ScAsS4 (P-1, No. 2); r2SCAN+D3(BJ); highest zone-centre vibration of the computed cell: 455.7 cm⁻¹
YIr (P63/mmc, No. 194); PET-OMat-S (machine-learned potential); shear modulus (Hill average): 40.82 GPa; Young's modulus (Hill average): 108.8 GPa; elastic constant C11: 147.4 GPa; elastic constant C12: 76.56 GPa; elastic constant C13: 81.23 GPa; elastic constant C33: 215.1 GPa